[DFT-PBEsol] K₂Na₂OSe [P4mm, no. 99], +0.8% biaxial strain parallel to (100): E_strain = 0.541 meV/atom, average in-plane stress (tensile positive) = 0.480 GPa
[vdW-DF-cx] Ge2Si [I-4m2], +4.5% shear strain between [001] and [110]: E_strain = 9.060 meV/atom, shearing stress = 2.842 GPa
[DFT-r2SCAN] RbK₂InCl₄ [P2/m, no. 10], +1.5% biaxial strain parallel to (001): E_strain = 0.976 meV/atom, average in-plane stress (tensile positive) = 0.310 GPa
[r2SCAN+D3(BJ)] ordered Ga₀.₅Al₀.₅Te₀.₁₂₅Se₀.₈₇₅ [P3m1, no. 156], uniaxially strained by -2% along [112̄0]: E_strain = 3.036 meV/atom, uniaxial stress σ (positive in tension) = -1.946 GPa
[LAK] GaAlAsSb [Pmm2], -1.5% biaxial strain in the (001) plane: E_strain = 3.607 meV/atom, average in-plane stress (tensile positive) = -1.553 GPa
[r2SCAN+D3(BJ)] CaGeO₃ perovskite [Pnma, no. 62], uniaxially strained by +1% along [001]: E_strain = 0.888 meV/atom, uniaxial stress σ (positive in tension) = 2.792 GPa
[DFT-PBEsol] GeSi₁₀C [P3m1, no. 156], -0.75% biaxial strain parallel to (112̄0): E_strain = 1.239 meV/atom, average in-plane stress (tensile positive) = -1.529 GPa
[DFT-r2SCAN] wurtzite InSb [P63mc], +1.8% shear strain between [1-100] and [0001]: E_strain = 0.608 meV/atom, shearing stress = 0.311 GPa
[PET-MAD-S 1.6 (machine-learned potential)] NiAs-type TiSe, -2% biaxial strain parallel to (112̄0): E_strain = 9.492 meV/atom, average in-plane stress (tensile positive) = -4.375 GPa
[PET-OMat-S (machine-learned potential)] zinc-blende CdS [F4̄3m, no. 216], +1% biaxial strain parallel to (110): E_strain = 1.419 meV/atom, average in-plane stress (tensile positive) = 0.861 GPa
[DFT-PBEsol] FrKF₂ [R3̄m, no. 166], -3.6% (0001) biaxial strain, out-of-plane dimension fixed: E_strain = 12.99 meV/atom, average in-plane stress (tensile positive) = -2.708 GPa
[DFT (LDA)] Mg₂CdZn₃Te₆ [P3m1, no. 156], +1.6% biaxial strain parallel to (0001): E_strain = 3.964 meV/atom, average in-plane stress (tensile positive) = 1.283 GPa